DFT results

When a nanosheet of Ta3Te2S4 is calculated with DFT (PBEsol) (remark: doubtful: the cell and its end members may not have kept one structure), the E_mix (reference: TaS2 and TaTe2 sheets of the same type) is 9.697 meV atom⁻¹. We ran DFT (PBE) on a nanosheet of Ta3Te4S2 (remark: doubtful: it includes the strain energy of another functional's geometry) and found that its E_mix (reference: TaS2 and TaTe2 sheets of the same type) is 11.08 meV atom⁻¹.